## TaNi6In in P4/mmm, neutral Ni vacancy defect (next to 4 In and 8 Ni), pure-element reservoirs, 32-atom supercell
PET-OMat-S (machine-learned potential) results
formation energy: 0.86 eV

## RbCuC2 in P4_2/mmc, neutral Cu vacancy defect, pure-element reservoirs, 32-atom supercell
AM05 results
remark: doubtful: it includes the strain energy of another functional's geometry
formation energy: 3.16 eV

## MnPd5Si in P4/mmm, neutral Mn-on-Si antisite, 28-atom cell, from the pure elements
r²SCAN results
formation energy: 2.51 eV

## Pd3SbO8 in R-3m, neutral O vacancy defect (next to 2 Pd and 1 Sb), pure-element reservoirs, 24-atom supercell
HSE results
remark: doubtful: it includes the strain energy of another functional's geometry
formation energy: 0.93 eV

## BaZn2Al in R-3m, neutral Al-on-Zn antisite, 32-atom cell, from the pure elements
r2SCAN+rVV10+SOC results
remark: doubtful: it includes the strain energy of another functional's geometry
formation energy: 0.09 eV

## YAsTe in P4/nmm, neutral Y-on-Te antisite, 48-atom cell, from the pure elements
AM05 results
remark: doubtful: it includes the strain energy of another functional's geometry
formation energy: 1.08 eV

## Y3PO3 in P-1, neutral P vacancy, 28-atom cell, from the pure elements
LDA results
remark: doubtful: it includes the strain energy of another functional's geometry
formation energy: 4.14 eV

## LuRhSn in P31m, neutral Lu vacancy defect, pure-element reservoirs, 27-atom supercell
optB88-vdW results
remark: doubtful: it includes the strain energy of another functional's geometry
formation energy: 3.24 eV

## Ba2HgAsSb in P-1, neutral Ba vacancy (8-fold site), 30-atom cell, from the pure elements
r2SCAN+D3(BJ) results
formation energy: 4.73 eV

## MgScGa in P31m, neutral Sc vacancy defect, pure-element reservoirs, 27-atom supercell
GGA-PBEsol results
formation energy: 2.74 eV

## TiRh2Al8 in Immm, neutral Rh vacancy defect, pure-element reservoirs, 33-atom supercell
HSE results
remark: doubtful: it includes the strain energy of another functional's geometry
formation energy: 4.10 eV

## ScPt2Zn3 in P6/mmm, neutral Zn on the Pt site, pure-element reservoirs, 36-atom supercell
GGA-PBEsol results
formation energy: 0.84 eV